Calculated properties

We ran PBE on ordered Hf0.5Ti1.5Mo (space group Imm2) and found that its shear modulus μ is 36 GPa and its tensile modulus is 99 GPa.